Computed values

At the a learned potential level, Hf5Ge3Si (P63/mcm) (pair: Ge Si) shows a cost of the cheapest exchange of two atoms by a learned potential, in cells that it relaxed and DFT didn't of 0.14 eV and a height of the lowest other order in the smallest cells, or in any if it lies clearly below the crystal, by a learned potential, in cells that it relaxed and DFT didn't of 8 meV per atom.
At the a learned potential level, Sr3Ca3IrPt2 (P-62m) (pair: Ir Pt) shows a cost of the cheapest exchange of two atoms by a learned potential, in cells that it relaxed and DFT didn't of 0.22 eV and a height of the lowest other order in the smallest cells, or in any if it lies clearly below the crystal, by a learned potential, in cells that it relaxed and DFT didn't of 23 meV per atom.